Calculated properties

## gaseous NbFCl3⁻, triplet, anion of: trichlorofluoroniobium
r2SCAN-D4//ωB97X-D3(BJ) results
remark: the singlet is spin-contaminated, so the true gap is probably about twice this
E(singlet) − E(triplet): 0.42 eV

## gaseous TaCl(OMe)⁻, triplet, anion of: chloro(methoxo)tantalum
r2SCAN-D4//ωB97X-D3(BJ) results
remark: the singlet is spin-contaminated, so the true gap is probably about twice this; a ground state's spin is unsure
E(singlet) − E(triplet): -0.09 eV

## gaseous RuOCl3⁺, triplet, cation of: trichlorooxoruthenium
B2GP-PLYP-D3(BJ)//ωB97X-D3(BJ) results
remark: the singlet is spin-contaminated, so the true gap is probably about twice this
E(singlet) − E(triplet): 0.09 eV

## gaseous V(SiH3)Cl3⁺, triplet, rearranged, cation of: trichloro(silyl)vanadium
B2GP-PLYP-D3(BJ)//ωB97X-D3(BJ) results
remark: the singlet is spin-contaminated, so the true gap is probably about twice this
E(singlet) − E(triplet): 0.34 eV

## gaseous VOF, name: fluorooxovanadium
r2SCAN-D4//ωB97X-D3(BJ) results
remark: the singlet is spin-contaminated, so the true gap is probably about twice this
E(singlet) − E(triplet): 0.19 eV

## gaseous Ru(C2H4), name: (ethylene)ruthenium
PBE0-D3(BJ)//ωB97X-D3(BJ) results
remark: the singlet is spin-contaminated, so the true gap is probably about twice this
E(singlet) − E(triplet): 0.34 eV

## gaseous WHCl3, name: trichlorohydridotungsten
ωB97M-V//ωB97X-D3(BJ) results
remark: the singlet is spin-contaminated, so the true gap is probably about twice this
E(singlet) − E(triplet): 0.35 eV

## gaseous TeOF3⁺, triplet, cation of: trifluorooxotellurium
B2GP-PLYP-D3(BJ)//ωB97X-D3(BJ) results
remark: a ground state's spin is unsure
E(singlet) − E(triplet): 0.18 eV

## gaseous AlMe(acac)⁻, triplet, anion of: (acetylacetonato)(methyl)aluminium
PBE0-D3(BJ)//ωB97X-D3(BJ) results
remark: the singlet is spin-contaminated, so the true gap is probably about twice this; a ground state's spin is unsure
E(singlet) − E(triplet): 0.03 eV

## gaseous Co(O)H2⁻, triplet, anion of: dihydridooxocobalt
B2GP-PLYP-D3(BJ)//ωB97X-D3(BJ) results
remark: the singlet is spin-contaminated, so the true gap is probably about twice this; a ground state's spin is unsure; spin-contaminated
E(singlet) − E(triplet): 0.45 eV

## gaseous IO⁺, triplet, cation of: iodine monoxide
PBE0-D3(BJ)//ωB97X-D3(BJ) results
remark: the singlet is spin-contaminated, so the true gap is probably about twice this
E(singlet) − E(triplet): 0.33 eV

## gaseous Zr(NMe2)⁺, triplet, rearranged, cation of: (dimethylamido)zirconium
r2SCAN-D4//ωB97X-D3(BJ) results
remark: the singlet is spin-contaminated, so the true gap is probably about twice this
E(singlet) − E(triplet): 0.22 eV